## tetragonal ScTi4C5 (I4/m, no. 87)
DFT-r2SCAN results
bulk modulus: 238 GPa

## rhombohedral In7As5Te3 (R3m, no. 160), start: r²SCAN
G0W0@r2SCAN results
least direct gap by G0W0 from r2SCAN: 0.90 eV
excess of the least direct gap over the band gap by G0W0 from r2SCAN: 0.06 eV